DFT results

Within DFT (LDA), a slab model of the (110) surface of PbSe (lead(II) selenide) (around 13 angstroms thick, outermost lead swapped out for cadmium) (remark: doubtful: the gap is so narrow that the bands may be crossed or inverted) is found to have a computed lowest direct bandgap of 0.412 eV.